Y$_{2}$Ni$_{3}$GaSi$_{4}$ (P$\bar{4}$m2, No. 115) was studied in DFT (r2SCAN), where its heat of formation equals -0.79 eV per atom.